Simulation summary

Task: estimate the RPBE//r2SCAN+rVV10 result for the reaction Cl* + H* → HCl(g) (recombinative desorption) at two neighbouring rebonded atoms at a step's foot (Si-Cl and Ge-H) on otherwise clean Si(001)-2×1 with rebonded SB steps (4.73 nm² cell) (remark: not checked against measurements; a structure isn't fully relaxed; the steps were kept buckled, though a level form with spins is lower in some methods).
Answer: reaction energy (to the separated products) 1.94 eV

Q: What does r2SCAN+rVV10 give for initially clean anatase TiO2(101) after adsorption of 1.7 HF/nm² (simulation cell with a 1.16 nm² cross-section parallel to the surface)?
A: The mean Bader charge (added H bonded to 1 O) is 0.63 e and the mean H-O bond length (added H bonded to 1 O) is 0.963 Å.

Task: estimate the DFT (r2SCAN) result for Li_i in monoclinic Ga2O3 (q = +1).
Answer: distance from Li to O (the nearest O) 1.74 Å, stretching force constant between Li and O (the nearest O) 7.6 eV/Å², distance from Li to O (the 2nd to 3rd nearest O) 1.84 Å, stretching force constant between Li and O (the 2nd to 3rd nearest O) 4.0 eV/Å², distance from Li to O (the 4th nearest O) 2.26 Å and stretching force constant between Li and O (the 4th nearest O) -1.1 eV/Å²

Task: estimate the PBEsol ΔSCF on r2SCAN+rVV10 geometries result for a surface N atom (bonded to 3 Al, and to Hf of the adsorbate; level with the adsorbate-free surface's top heavy atom; one of 2 alike) beside intact adsorbed HfCl4 on pristine AlN(10-10) (coverage = 1.08/nm2) (remark: its lab check passed, but had no case like this).
Answer: core-level N 1s binding energy (from the vacuum level of the adsorbate-free surface, calibrated to one measured line) 401.64 eV and core-level N 1s binding-energy shift (relative to the substrate's own line) 0.29 eV

Task: estimate the r2SCAN+rVV10 on rescaled PBEsol geometries result for the step along [010] on the (100) surface of Ir [Fm-3m] (unreconstructed, one layer high, from the vicinal (301) surface with terraces 5.8 Å wide) (remark: such dipoles came out smaller than the few measured ones).
Answer: step dipole moment per period (positive if it lowers the work function) 0.290 D

Task: estimate the DFT (r2SCAN) result for a vacancy of Hf next to interstitial H in monoclinic HfO2 [P21/c] (in its lowest form at each charge) (remark: not checked against measurements).
Answer: lowest principal value of the elastic dipole (positive if it expands the crystal) (charge -3, Fermi level at the valence band top) 1.8 eV, middle principal value of the elastic dipole (positive if it expands the crystal) (charge -3, Fermi level at the valence band top) 4.9 eV and highest principal value of the elastic dipole (positive if it expands the crystal) (charge -3, Fermi level at the valence band top) 16.6 eV

Q: What does HSE06 ΔSCF on r2SCAN+rVV10 geometries give for a C atom (bonded to H, O and C) of intact adsorbed benzaldehyde on dried amorphous SiO2 surface with strained, exposed Si and a free OH density of 1.4 nm⁻² (coverage = 0.69/nm2) (remark: not checked against measurements; one small patch, and a learned potential made the glass; the surface is metastable, as it has a lower form; at best metastable, as a reacted form is lower; less sure, as electrons probably drifted into a level that the hole pulls down)?
A: The core-level C 1s binding-energy shift (relative to C bonded to H, O and C in gaseous benzaldehyde) is 0.80 eV.

Q: What does r2SCAN+rVV10 give for a freestanding (110)-oriented monoclinic Hf0.5Zr0.5O2 (P21/c) thin film with a thickness of 8 cation layers (alternating Hf/Zr layers, coverage of 1 H2O per 38 Å² surface cell on each side) (remark: this method missed its lab check)?
A: The surface energy (mean of both faces, relative to the crystal and free H2O at 0 K) is 0.95 J/m2 and the energy change from the bare film (per H2O taken up, negative if favorable) is -2.027 eV.

Q: What does PBE0-D3(BJ)/SMD//B3LYP-D4 with 12 explicit outer waters give for the aqueous equilibrium [Pt(NH3)2(H2O)2]²⁺ ⇌ [Pt(NH3)2(OH)(H2O)]⁺ + H⁺ (remark: the same calculation in ωB97M-V/SMD missed its lab check; the method's mean absolute error on like measurements is 2.2 log units)?
A: The pKa at 25 °C is 3.9.

Task: estimate the HSE06 + one-dimensional multiphonon theory result for N_Si in β-Si3N4 [#176] (total spin moment of 1 μB in the 0 charge state and 0 μB in the -1 charge state, with a metastable structure in the -1 charge state) (remark: other routes probably dominate; depends on where the coupling is taken; such values missed their lab check badly, and real capture can be far faster).
Answer: direct multiphonon capture cross-section at 300 K (hole capture at charge -1) 2.6e-19 cm², direct multiphonon capture cross-section at 150 K (hole capture at charge -1) 2.1e-19 cm², direct multiphonon capture cross-section at 450 K (hole capture at charge -1) 5.7e-19 cm², direct multiphonon capture coefficient at 300 K (hole capture at charge -1) 3e-12 cm³/s and activation energy of the capture cross-section near 300 K (hole capture at charge -1) 0.03 eV

Task: estimate the rev-vdW-DF2 result for tetragonal Mo2B (remark: not checked against measurements).
Answer: harmonic enthalpy of formation at 298 K -0.331 eV/atom

Q: What does ωB97M-V without VV10//ωB97X-D3(BJ) give for gaseous HfH3 (name: hafnium trihydride) (remark: not checked against measurements)?
A: The mean static electronic polarizability is 8.48 Å³.

Q: What does HSE06+D3(BJ)//r2SCAN+rVV10 give for a 4-atom In cluster on monolayer h-BN (lowest form found, unreacted with the surface) (remark: the same calculation in r2SCAN+rVV10 missed its lab check)?
A: The binding energy per atom against isolated adatoms (positive if bound) is 1.06 eV, the binding energy per atom against free atoms (positive if bound) is 1.47 eV and the energy to split into adsorbed clusters of 2 and 2 atoms is 1.68 eV.

Q: What does PBE0-D3(BJ) give for gaseous Nb(NtBu)(NEtMe)3?
A: The shortest Nb-N distance (centre to ligand) is 1.756 Å, the longest Nb-N distance (centre to ligand) is 2.000 Å, the intrinsic atomic orbital charge on the central Nb is 1.35 e and the Bader charge on the central Nb is 2.40 e.

Task: estimate the DFT (r2SCAN) result for a Zn atom (bonded to 4 O; 3.39 Å from the defect) at an O vacancy holding one H (charge -1; as H on metal; the missing O was bonded to 3 Ga; nearest metals Ga at 1.8 Å, Ga at 1.9 Å, Ga at 2.3 Å, Zn at 3.1 Å and Zn at 3.2 Å) in amorphous Ga-Zn-O with Ga:Zn = 1:1 (remark: not checked against measurements; a learned potential made the glass; metals trap two of the electrons, and in HSE06 such forms are almost never as stable as charge +1; without the cell's charged background, about 0.2 eV higher per unit of positive charge; with the core hole its sign may differ).
Answer: initial-state Zn 1s binding-energy shift (relative to its element's mean in the defect-free film) -0.22 eV and initial-state Zn 1s binding-energy shift (relative to the same atom without the defect) -0.16 eV

Q: What does r2SCAN ΔSCF on r2SCAN+rVV10 geometries give for a Cl atom (bonded to Ti of the surface) of reacted SiMe3Cl (split into C3H9Si (on N and Ti) and Cl (on Ti)) on pristine TiN(100) (coverage = 0.86/nm2) (remark: its lab check passed, but had no case like this; other products may be lower)?
A: The core-level Cl 2p3/2 binding energy (from the Fermi level, calibrated to one measured line) is 198.23 eV.

Q: What does HSE06 on r2SCAN geometries give for an In atom (bonded to 6 O at 2.08 to 2.45 Å) in amorphous 5:1:6 indium-gallium-zinc oxide (undefected host, quenched structure no. 3) (remark: such values missed their lab check, which had only other elements; a learned potential made the glass)?
A: The quadrupole coupling C_Q of ¹¹⁵In is 241 MHz.

Q: What does rev-vdW-DF2 give for the reaction CuO(hfac)* → Cu(hfac)* + O* on Cu(111) (hfac: hexafluoroacetylacetonate)?
A: The Cu-O distance in the transition state (breaking bond) is 2.73 Å, the magnitude of the transition state's imaginary frequency (rigid slab) is 6 cm-1, the net Bader charge on the adsorbate in the transition state is -1.15 e and the zero-point correction to the forward barrier is -0.01 eV.

Q: What does DFT-PBEsol give for ZnPdY [#189] (DFT-r2SCAN optimised crystal structure)?
A: The product ρλ of resistivity and mean free path (constant mean free path, along a) is 19.0 ×10⁻¹⁶ Ω m², the product ρλ of resistivity and mean free path (constant mean free path, along c) is 9.24 ×10⁻¹⁶ Ω m² and the product ρλ of resistivity and mean free path (constant mean free path, from the conductivity's mean over directions) is 14.1 ×10⁻¹⁶ Ω m².

Q: What does HISS give for a Si dangling bond with three Si back-bonds near the SiO2/Si0.75Ge0.25(001) interface, the Si0.75Ge0.25 strained to Si (0.8 Å into the Si0.75Ge0.25 from interface 2, total charge +1, reaction: Si-H → bare Si + H in a nearby bond) (remark: one path at one site in one model; the products have a lower arrangement; the same calculation in HSE06 missed its lab check)?
A: The energy of the final state relative to the neutral passivated site alone and a hole at the valence edge of Si0.75Ge0.25 is 1.77 eV.

Task: estimate the DFT (r2SCAN) result for a Zn atom (bonded to 4 O; to 5 O without the defect; 2.59 Å from the defect) at interstitial H (charge +1; as a hydroxyl; nearest metals Zn at 2.5 Å, Zn at 2.5 Å, Zn at 2.6 Å, Zn at 2.6 Å and Zn at 2.6 Å) in amorphous In-Zn oxide (In:Zn = 1:3) (remark: not checked against measurements; a learned potential made the glass; includes a lasting rearrangement of the glass; without the cell's charged background, about 0.2 eV higher per unit of positive charge; with the core hole its sign may differ).
Answer: initial-state Zn 1s binding-energy shift (relative to its element's mean in the defect-free film) -0.07 eV and initial-state Zn 1s binding-energy shift (relative to the same atom without the defect) 0.30 eV

Q: What does PW6B95-D3(BJ)//ωB97X-D3(BJ) give for the reactant-side complex (HfCl4 + HOSiH2OSiH2OH → Hf(OSiH2OSiH2OH)Cl3 + HCl, gas phase) (singlet; second reactant: a molecular model of a pair of neighbouring silanols; surface modeled: silica) (remark: not checked against measurements)?
A: The enthalpy at 298 K relative to the separated reactants is -123.6 kJ/mol.

Task: estimate the DFT (r2SCAN) result for substitutional hydrogen on an oxygen site, H_O, in amorphous indium gallium zinc oxide (In:Ga:Zn = 3:1:2) (defect charge +1, H bridging two Zn at 1.65 and 1.72 Å, H to nearest O 2.82 Å) (remark: a learned potential made the glass; this method's wavenumbers just missed their lab check).
Answer: highest harmonic wavenumber of H 1441 cm-1 and Bader charge of H -0.44 e

Q: What does PBE0-D3(BJ)/SMD//B3LYP-D4 with 12 explicit outer waters give for the reaction between neutral CH4N2O and the [Cu(H2O)4]⁺ cation in water that yields [Cu(CH4N2O)(H2O)2]⁺ and releases 2 H2O (ligand, in any protonation state: urea) (remark: the same calculation in ωB97M-V/SMD missed its lab check; the method's mean absolute error on like measurements is 2.2 log units)?
A: The log10 of the binding constant at 25 °C is 0.9.